tetragonal CuAl2 (#140), isolated 1.12 nm thick (101) slab, 18 atomic layers, both faces Al-terminated and cut 0.34 Å above the next Cu layer, with 4.3 F atoms/nm² adsorbed in an ordered layer on the top face, 300 K, current along [1-1-1] / PBEsol on rescaled r2SCAN geometries (remark: not checked against measurements; for the clean film: partly reconstructed from the ideal cut) / ballistic conductance ratio G/G_clean (same crystallographic direction): 0.845